DFT results

Within r2SCAN + SOC, C₁₃H₁₂N₂O₄S₂ (P1̄) is found to have a valence spin splitting of 0.00 meV, a valence spin splitting coefficient α of 0.00 eV Å, a conduction spin splitting of 0.00 meV and a conduction spin splitting coefficient α of 0.00 eV Å.
Within r2SCAN, Ga₇Au₄Mg₃ (C2/m) is found to have an interband ε2 (0.5 eV) of 134, an interband ε2 (0.75 eV) of 88, an interband ε2 (1 eV) of 65, an interband ε2 (1.25 eV) of 47, an interband ε2 (1.5 eV) of 37 and an interband ε2 (2 eV) of 28.
PtRh₂W (I4/mmm) was studied in r2SCAN, where its reflectance (450 nm) equals 65 %, its reflectance (550 nm) equals 64 %, its reflectance (633 nm) equals 61 % and its reflectance (650 nm) equals 60 %.
Within r2SCAN+rVV10, NbLiRb₂Se₄ (Fddd) is found to have a mean Bader charge (Rb) of 0.83 e, a mean Bader charge (Li) of 0.86 e, a mean Bader charge (Nb) of 1.67 e and a mean Bader charge (Se) of -1.05 e.
Sr2Ca2IrO6 (C2) was studied in r2SCAN, where its net moment equals 0.09 μB per atom.
RuNbBaAs₂ (I4̄m2) was studied in r2SCAN, where its states at the Fermi level equals 0.51 per eV per atom.
Within r2SCAN+U+rVV10, K2TlMoCl8 (P2/m) is found to have a hole mass (at 4° from the normal to the bc plane) of 14 m_e.
LiK₂PS₄ (Fddd) was studied in HSE06, where its calculated band gap equals 3.61 eV.